Calculations on Mn2PtBe2 (space group I4/mmm) with the learned potential PET-OMATPES, at its own relaxed structure and not DFT's yield a volume in a learned potential, at its own relaxed structure of 10.36 Å³ per atom, a formation energy in a learned potential, at its own relaxed structures of -0.280 eV per atom and an energy above rivals in a learned potential, at its own relaxed structures of 213 meV per atom.